{"compound": "Bi3SbSeTe5", "space_group": "Cm", "method": "optB88-vdW", "computed band gap [eV]": 0.2}
{"compound": "WGeSi", "space_group": "Amm2", "system": "Bi dopant on a Ge site (next to 5 Ge and 5 W), 1 out of 8", "method": "vdW-DF-cx", "remark": "doubtful: it includes the strain energy of another functional's geometry", "substitution energy [eV]": 2.8}
{"compound": "Cu4SeSO10", "space_group": "Cm", "method": "DFT-PBE", "remark": "doubtful", "density of states within about 0.4 eV of the Fermi level [states/eV per atom]": 0.354}
{"compound": "Cs5Sr2Sb3", "space_group": "I4/mmm", "method": "DFT-PBE", "remark": "doubtful: the gap is so narrow that the bands may be inverted", "mean electron mass [m_e]": 0.19}